Computed values

Ni2Si in Pmmn
functional: DFT (r2SCAN)
ΔE$_f$: -0.48 eV atom⁻¹
experiment: Ni2Si (anti-PbCl2 type, low-temperature form, Pnma): formation enthalpy -132 kJ/mol, or -0.455 eV/atom (298 K)

IrCuGa4 in P4/mmm
functional: PET-OMAD-S (machine-learned potential)
ΔE$_f$: -0.24 eV atom⁻¹

Al1 Ca2 Pd3 in No. 166
functional: DFT-PBEsol
ΔE$_f$: -0.80 eV atom⁻¹

NaRbSeO4 in I-4
functional: DFT-PBEsol
ΔE$_f$: -1.41 eV atom⁻¹

Bi1 Mg2 Rb2 Sb1 in No. 99
functional: PBEsol+D3(BJ)
remark: doubtful: it includes the strain energy of another functional's geometry
ΔE$_f$: -0.54 eV atom⁻¹

Al1 As3 Ga3 N1 in No. 25
functional: hybrid DFT (HSE06)
ΔE$_f$: -0.38 eV atom⁻¹

Hf3Ni in P4/mmm
functional: OFR2
ΔE$_f$: -0.21 eV atom⁻¹

Cd3Zn3Se5Te in P3m1
functional: DFT (r2SCAN)
ΔE$_f$: -0.73 eV atom⁻¹

Au1 S1 Se1 Y1 in No. 35
functional: MACE-MPA-0 (machine-learned potential)
ΔE$_f$: -1.20 eV atom⁻¹

MnPt2Ga in P4/mmm
functional: DFT-PBEsol
remark: not the ground state
ΔE$_f$: -0.49 eV atom⁻¹

Cu1 S1 Sb1 Si1 in No. 160
functional: DFT (LDA)
ΔE$_f$: -0.20 eV atom⁻¹

La5 Te1 in No. 123
functional: LAK
remark: doubtful: it includes the strain energy of another functional's geometry
ΔE$_f$: -0.45 eV atom⁻¹

Hf2 S2 Se4 V1 in No. 5
functional: BEEF-vdW
ΔE$_f$: -1.15 eV atom⁻¹

RuIr3 in Pmmm
functional: RPA@r2SCAN
ΔE$_f$: -0.04 eV atom⁻¹

TaGe2 in P6222
functional: rev-vdW-DF2
ΔE$_f$: -0.15 eV atom⁻¹

Sn1 Sr4 Te5 in No. 166
functional: PET-MAD-S 1.6 (machine-learned potential)
ΔE$_f$: -1.69 eV atom⁻¹

Ir1 Ru2 in No. 187
functional: optB88-vdW
ΔE$_f$: -0.03 eV atom⁻¹

C3 Nb3 W1 in No. 160
functional: MS0
ΔE$_f$: -0.33 eV atom⁻¹

Co1 Hf1 P1 in No. 189
functional: SOGGA
ΔE$_f$: -1.19 eV atom⁻¹

Au3 Pd2 in No. 71
functional: DFT (r2SCAN)
ΔE$_f$: -0.11 eV atom⁻¹

B2 Ga1 P3 in No. 44
functional: rVV10
ΔE$_f$: -0.27 eV atom⁻¹

YSbO2F2 in P-4m2
functional: TM
ΔE$_f$: -2.81 eV atom⁻¹

Sb4Se4Br3Cl in Cm
functional: r2SCAN+D3(BJ)
ΔE$_f$: -0.56 eV atom⁻¹

Ir1 K1 Se2 in No. 164
functional: MS2
remark: doubtful: it includes the strain energy of another functional's geometry
ΔE$_f$: -0.63 eV atom⁻¹

Ge1 In2 La3 in No. 164
functional: optPBE-vdW
ΔE$_f$: -0.59 eV atom⁻¹

Ga1 Ge1 In1 N4 Zn1 in No. 6
functional: optB88-vdW
ΔE$_f$: -0.25 eV atom⁻¹

Pb2Sn2Se2TeS in Pmm2
functional: PBEsol+SOC
remark: doubtful: it includes the strain energy of another functional's geometry
ΔE$_f$: -0.39 eV atom⁻¹

C6 Nb1 Si2 W3 in No. 156
functional: MACE-MPA-0 (machine-learned potential)
ΔE$_f$: 0.21 eV atom⁻¹

F2 Mn2 O1 S2 Sr2 in No. 139
functional: DFT (r2SCAN)
ΔE$_f$: -2.65 eV atom⁻¹

Nb2 Pd3 Pt3 in No. 21
functional: RPA@r2SCAN
ΔE$_f$: -0.62 eV atom⁻¹

Ag1 Sr2 in No. 58
functional: MACE-MPA-0 (machine-learned potential)
ΔE$_f$: -0.17 eV atom⁻¹

Ag6 Cu1 In4 Ni1 in No. 8
functional: DFT (r2SCAN)
ΔE$_f$: 0.00 eV atom⁻¹